Task: estimate the r²SCAN result for a Zn atom (bonded to 4 O; 3.42 Å from the defect) at interstitial H (charge -1; as a hydroxyl; nearest metals Zn at 2.5 Å, Ga at 2.5 Å, Zn at 2.5 Å, Ga at 2.7 Å and Zn at 3.0 Å) in amorphous oxide with a metal composition of In:Ga:Zn = 1:3:6 (remark: such values missed their lab check; a learned potential made the glass; metals trap two of the electrons, and in HSE06 such forms are almost never as stable as charge +1; includes a lasting rearrangement of the glass).
Answer: nuclear quadrupole coupling constant C_Q of ⁶⁷Zn 16.7 MHz and quadrupole asymmetry parameter η 0.78

Q: What does r²SCAN give for a Zn atom (bonded to 5 O; to 4 O without the defect; 4.00 Å from the defect) at interstitial H (charge -1; as a hydroxyl; nearest metals Zn at 2.3 Å, Zn at 2.5 Å, In at 2.6 Å, In at 2.6 Å and In at 2.8 Å) in a-InZnO (In:Zn = 1:2) (remark: such values missed their lab check; a learned potential made the glass; it may ionize in a larger cell; metals trap two of the electrons, and in HSE06 such forms are almost never as stable as charge +1; includes a lasting rearrangement of the glass)?
A: The nuclear quadrupole coupling constant C_Q of ⁶⁷Zn is -14.3 MHz and the quadrupole asymmetry parameter η is 0.58.

Q: What does r²SCAN give for a Zn atom (bonded to 3 O; to 4 O without the defect; 3.49 Å from the defect) at interstitial H (charge -1; as a hydroxyl; nearest metals Zn at 2.2 Å, Zn at 2.3 Å, Zn at 2.4 Å, Zn at 2.4 Å and Zn at 2.5 Å) in a-InZnO (In:Zn = 1:5) (remark: such values missed their lab check; a learned potential made the glass; metals trap two of the electrons, and in HSE06 such forms are almost never as stable as charge +1; includes a lasting rearrangement of the glass)?
A: The nuclear quadrupole coupling constant C_Q of ⁶⁷Zn is 47.9 MHz and the quadrupole asymmetry parameter η is 0.34.

Task: estimate the LAK on r²SCAN geometries result for a Zn atom (bonded to 4 O; 3.44 Å from the defect) at an O vacancy holding one H (charge +1; as H on metal; the missing O was bonded to 4 Zn; nearest metals Zn at 1.7 Å, Zn at 1.9 Å, Zn at 2.1 Å, Zn at 2.4 Å and Zn at 3.4 Å) in a-GaZnO (Ga:Zn = 1:2) (remark: such values missed their lab check; a learned potential made the glass).
Answer: nuclear quadrupole coupling constant C_Q of ⁶⁷Zn 32.6 MHz

Task: estimate the LAK on r²SCAN geometries result for a Zn atom (bonded to 4 O; 3.70 Å from the defect) at interstitial H (charge +1; as a hydroxyl; nearest metals Zn at 2.3 Å, Zn at 2.3 Å, Zn at 2.5 Å, Zn at 2.6 Å and Zn at 2.6 Å) in a-GaZnO (Ga:Zn = 1:5) (remark: such values missed their lab check; a learned potential made the glass).
Answer: nuclear quadrupole coupling constant C_Q of ⁶⁷Zn 21.0 MHz

Task: estimate the LAK on r²SCAN geometries result for a Zn atom (bonded to 4 O; 2.57 Å from the defect) at an O vacancy holding two H (charge +2; as one H on metal and a hydroxyl; the missing O was bonded to 4 Zn; nearest metals Zn at 1.9 Å, Zn at 1.9 Å, Zn at 2.1 Å, Zn at 3.2 Å and Zn at 3.4 Å) in amorphous In-Zn oxide (In:Zn = 1:3) (remark: such values missed their lab check; a learned potential made the glass).
Answer: nuclear quadrupole coupling constant C_Q of ⁶⁷Zn 26.2 MHz